Computed values

## 4H-silicon carbide, arsenic substitutional on silicon neighboring a phosphorus substitutional on silicon, 4H polytype, charge 0, on the Si site with 4 C at 1.88 to 1.89 Å and the Si site with 4 C at 1.89 to 1.90 Å, atom: C with 1 P at 1.67 Å and 2 Si at 1.83 Å, 1.7 Å from the defect
HSE06 ΔSCF on r2SCAN geometries results
remark: such values missed their lab check
ΔE_B(C 1s) relative to the same site in the perfect lattice: -1.03 eV
C 1s core-level binding energy shift relative to the average over C sites in the perfect crystal: -1.05 eV

## pristine p(2×2)-reconstructed Ge(100) with buckled dimers, C atom (in C2H5; bonded to 2 H and C, and to Ge of the surface; one of 2 alike) of the adsorbed product of the step ZnEt* → Zn* + Et* (earlier: ZnEt2 dissociates at its bond to Et), coverage 0.78 per nm²
HSE06 ΔSCF on r2SCAN+rVV10 geometries results
remark: not checked against measurements; the product may have lower forms
ΔE_B(C 1s) versus C bonded to 3 H and C in ZnEt2 vapour: -1.66 eV

## Rh(111) (clean surface), C atom (in CH3N; bonded to 3 H and N) of the adsorbed product of the step NMe2* → NMe* + CH3* (earlier: NMe2 is adsorbed alone), coverage 1.01 per nm²
RPBE ΔSCF on r2SCAN+rVV10 geometries results
remark: not checked against measurements; the product may have lower forms
core-level C 1s binding-energy shift (relative to C bonded to 3 H and N in gaseous HNMe2, after adding the adsorbate-free surface's work function): -1.14 eV

## β-Si3N4(0001) slab terminated by 6.0 NH2 and 6.0 NH per square nanometer of surface, C atom (in a molecule with no bond to the surface; bonded to 3 H and C; one of 4 alike) of intact adsorbed Hf(NEtMe)4, coverage 0.67 per nm²
PBEsol ΔSCF on r2SCAN+rVV10 geometries results
remark: not checked against measurements
C 1s CLS (ref.: C bonded to 3 H and 1 C in gaseous Hf(NMeEt)4): -0.50 eV

## Cu(111) (clean surface), C atom (bonded to 3 H and N; one of 6 alike) of intact adsorbed SiMe(NMe2)3, coverage 1.14 per nm²
r2SCAN ΔSCF on r2SCAN+rVV10 geometries results
remark: not checked against measurements; the hole is probably overscreened in this small cell
core-level C 1s binding-energy shift (relative to C bonded to 3 H and N in gaseous SiMe(NMe2)3, after adding the adsorbate-free surface's work function): -0.32 eV
final-state (screening) part of the C 1s shift (relative to C bonded to 3 H and N in gaseous SiMe(NMe2)3, after adding the adsorbate-free surface's work function): -2.18 eV

## hydroxylated α-cristobalite SiO2(101) (single silanols, 4.9 OH/nm²), C atom (bonded to 3 H and Ga; one of 2 alike) of intact adsorbed GaMe2(OiPr), coverage 0.61 per nm²
PBEsol ΔSCF on r2SCAN+rVV10 geometries results
remark: not checked against measurements
core-level C 1s binding-energy shift (relative to C bonded to 3 H and Ga in gaseous GaMe2(OiPr), a mean over 2 such atoms): -0.67 eV

## hydroxylated monoclinic ZrO2(-111) surface (4.5 bridging OH/nm²), C atom (bonded to H, C and N; 1.6 Å above the adsorbate-free surface's top heavy atom) of intact adsorbed imidazole, coverage 0.75 per nm²
r2SCAN ΔSCF on r2SCAN+rVV10 geometries results
remark: not checked against measurements
core-level C 1s binding-energy shift (relative to C bonded to H, C and N in gaseous imidazole, 1.37 and 1.37 Å from its heavy neighbours): -0.24 eV
initial-state part of the C 1s shift (relative to C bonded to H, C and N in gaseous imidazole, 1.37 and 1.37 Å from its heavy neighbours): 1.00 eV
final-state (screening) part of the C 1s shift (relative to C bonded to H, C and N in gaseous imidazole, 1.37 and 1.37 Å from its heavy neighbours): -1.24 eV

## hydroxylated anatase TiO2(001), with 4.7 terminal OH per nm², C atom (in C4H11O3Ti; bonded to 3 H and C; one of 2 alike) of the adsorbed product of the step O-Ti(OEt)3* + H2O → O-Ti(OH)(OEt)2* + EtOH (earlier: Ti(OEt)4 monomer binds at O-H and loses OEt as EtOH), coverage 0.78 per nm²
r2SCAN ΔSCF on r2SCAN+rVV10 geometries results
remark: not checked against measurements; the real surface's full reconstruction is left out; the product may have lower forms
core-level C 1s binding-energy shift (relative to C bonded to 3 H and C in gaseous Ti(OEt)4): -0.46 eV
initial-state part of the C 1s shift (relative to C bonded to 3 H and C in gaseous Ti(OEt)4): 0.40 eV
final-state (screening) part of the C 1s shift (relative to C bonded to 3 H and C in gaseous Ti(OEt)4): -0.86 eV

## bare bixbyite In2O3(111), C atom (bonded to H and 2 C) of intact adsorbed hexafluoroacetylacetone (enol), coverage 0.56 per nm²
PBEsol ΔSCF on r2SCAN+rVV10 geometries results
remark: not checked against measurements
C 1s binding energy shift vs. C bound to H and 2 C in gaseous hexafluoroacetylacetone: -2.37 eV

## adsorbate-free (100) surface of Si0.5Ge0.5 with p(2×2)-ordered tilted dimers, C atom (bonded to 3 H and C) of intact adsorbed EtSH, coverage 0.82 per nm²
PBEsol ΔSCF on r2SCAN+rVV10 geometries results
remark: not checked against measurements; one random arrangement of the alloy
C 1s core-level shift vs. C bonded to 3 H and C in gaseous EtSH: -0.60 eV

## bare InP(110), C atom (bonded to 3 H and Si; one of 3 alike) of intact adsorbed SiMe3Cl, coverage 0.68 per nm²
r2SCAN ΔSCF on r2SCAN+rVV10 geometries results
remark: not checked against measurements
core-level shift (CLS) of C 1s relative to the C atom with 3 H and one Si as nearest neighbors in the free Me3SiCl molecule: -0.26 eV
ΔE_IS(C 1s) relative to C bonded to 3 H and Si in gaseous SiMe3Cl: 0.84 eV
screening part of the carbon 1s chemical shift, ref. C bound to 3 H and Si in gaseous TMCS: -1.10 eV

## Al(111) (clean surface), C atom (in C5H7O2; bonded to H and 2 C) of the adsorbed product of the step Cu(acac)2 → Cu(acac)* + acac*, coverage 0.91 per nm²
r2SCAN ΔSCF on r2SCAN+rVV10 geometries results
remark: not checked against measurements; the product may have lower forms
work-function-corrected C 1s binding energy shift vs. C with 4 bonded H neighbours in CH4 vapour (Φ of the adsorbate-free surface added): -2.39 eV
C 1s binding-energy shift excluding final-state relaxation, with the pre-adsorption surface work function added (reference: C bonded to 4 H in gas-phase CH4): 1.44 eV
final-state (FS) term of the C 1s CLS (ref. C bound to 4 H in CH4 gas, adsorbate-free surface WF added): -3.83 eV

## bare TiN(100) surface, C atom (bonded to O and Co, and to Ti of the surface; one of 2 alike) of intact adsorbed CoCp(CO)2, coverage 0.86 per nm²
RPBE ΔSCF on r2SCAN+rVV10 geometries results
remark: not checked against measurements; partly dissociated, with a bond stretched by over 18%
C 1s binding energy plus the adsorbate-free surface's work function, minus the 1s binding energy of C bonded to O and Co in gas-phase CoCp(CO)2: -4.08 eV

## gaseous acetic acid (AcOH), C atom (bonded to 2 O and C), isolated molecule
all-electron r2SCAN ΔSCF on r2SCAN+rVV10 geometries results
C 1s XPS peak shift in binding energy, referenced to C with 4 bonded H neighbours in CH4 vapour: 4.37 eV

## fluorinated monoclinic HfO2(001), with 7.6 bridging F per nm², C atom (bonded to 3 H and C) of intact adsorbed EtOH, coverage 0.95 per nm²
PBEsol ΔSCF on r2SCAN+rVV10 geometries results
remark: not checked against measurements; one of several forms of this termination; the surface is metastable, as it has a lower form
carbon 1s core-level binding-energy shift relative to C bonded to 3 H and C in ethanol vapour: 0.14 eV

## bare Mo(110), C atom (in C8H20N2Si; bonded to 2 H, N and C; C-N 1.46 Å, C-C 1.52 Å; one of 2 alike) of reacted SiH2(NEt2)2 (split into C8H21N2Si (on Mo) and H (on Mo)), coverage 0.65 per nm²
PBEsol ΔSCF on r2SCAN+rVV10 geometries results
remark: not checked against measurements; other products may be lower
core-level C 1s binding-energy shift (relative to C bonded to 2 H, N and C in gaseous SiH2(NEt2)2, after adding the adsorbate-free surface's work function): -0.84 eV

## amorphous Ta2O5 surface with OH at an areal density of 4.7 nm⁻², C atom (bonded to H and 2 C; one of 5 alike) of intact adsorbed aniline, coverage 0.79 per nm²
HSE06 ΔSCF on r2SCAN+rVV10 geometries results
remark: not checked against measurements; one small patch, and a learned potential made the glass; the surface is metastable, as it has a lower form
core-level C 1s binding-energy shift relative to C bonded to H and 2 C in gaseous aniline, a mean over 5 such atoms: -0.41 eV

## hydroxyl-terminated α-Al2O3(0001) at a bridging OH coverage of 15.3 nm⁻², C atom (in a molecule with no bond to the surface; bonded to 3 H and Si; one of 3 alike) of intact adsorbed SiMe3(OEt), coverage 0.73 per nm²
r2SCAN ΔSCF on r2SCAN+rVV10 geometries results
remark: not checked against measurements
core-level C 1s binding-energy shift (relative to C bonded to 3 H and Si in gaseous SiMe3(OEt)): -0.78 eV
initial-state part of the C 1s shift (relative to C bonded to 3 H and Si in gaseous SiMe3(OEt)): 0.06 eV
final-state (screening) part of the C 1s shift (relative to C bonded to 3 H and Si in gaseous SiMe3(OEt)): -0.84 eV

## fluorinated wurtzite ZnO(10-10), with 11.9 F per nm², C atom (bonded to 3 H and C) of intact adsorbed acetic acid, coverage 0.75 per nm²
PBEsol ΔSCF on r2SCAN+rVV10 geometries results
remark: not checked against measurements; the surface is metastable, as it has a lower form
BE(C 1s) − BE(C 1s, C bonded to 3 H and C in AcOH gas): -0.22 eV

## adsorbate-free (111) surface of CoSi2 with Si/Co/Si as its top three atomic layers, C atom (bonded to 3 H and N; C-N 1.49 Å; one of 5 alike) of intact adsorbed Al(NMe2)3, coverage 0.91 per nm²
RPBE ΔSCF on r2SCAN+rVV10 geometries results
remark: not checked against measurements
core-level C 1s binding-energy shift (relative to C bonded to 3 H and N in gaseous Al(NMe2)3, after adding the adsorbate-free surface's work function): -0.46 eV

## Ru(0001)-(2×2) with 0.25 ML of O in hcp sites, C atom (bonded to H and 2 C, and to Ru of the surface; one of 2 alike) of intact adsorbed NiCp2, coverage 0.99 per nm²
RPBE ΔSCF on r2SCAN+rVV10 geometries results
remark: not checked against measurements; partly dissociated, with a bond stretched by over 18%
work-function-corrected C 1s binding energy shift vs. C with 4 bonded H neighbours in CH4 vapour (Φ of the adsorbate-free surface added): -2.44 eV

## amorphous InGaZnO4 surface with OH at an areal density of 6.9 nm⁻², C atom (in a molecule with no bond to the surface; bonded to H, 2 C and Ru; one of 10 alike) of intact adsorbed RuCp2, coverage 0.86 per nm²
HSE06 ΔSCF on r2SCAN+rVV10 geometries results
remark: not checked against measurements; one small patch, and a learned potential made the glass; the surface is metastable, as it has a lower form
core-level C 1s binding-energy shift (relative to C bonded to H, 2 C and Ru in gaseous RuCp2): -0.46 eV

## SiO2 on the polar planes of SiC (4H polytype, model 3), C atom (bonded to 1 H at 1.10 Å and 3 Si at 1.92 to 1.97 Å; bonded to the added H; 3.8 Å into the 4H-SiC from the interface at the Si face (0001) of 4H-SiC) at interstitial H (charge +1; 4.5 Å into the 4H-SiC from the interface at the Si face (0001) of 4H-SiC) in a stack
r2SCAN ΔSCF on HSE06 geometries results
remark: atoms' shifts narrowly missed their lab check; one small model of the interface
shift in the carbon 1s core-electron binding energy from its mean inside the pristine 4H-SiC: 1.64 eV

## bare MgO(100) surface, C atom (bonded to 3 H and C; one of 6 alike) of intact adsorbed SiH2(NHtBu)2, coverage 0.71 per nm²
r2SCAN ΔSCF on r2SCAN+rVV10 geometries results
remark: not checked against measurements
core-level C 1s binding-energy shift (relative to C bonded to 3 H and C in gaseous SiH2(NHtBu)2): -0.86 eV
initial-state part of the C 1s shift (relative to C bonded to 3 H and C in gaseous SiH2(NHtBu)2): 0.00 eV
final-state (screening) part of the C 1s shift (relative to C bonded to 3 H and C in gaseous SiH2(NHtBu)2): -0.86 eV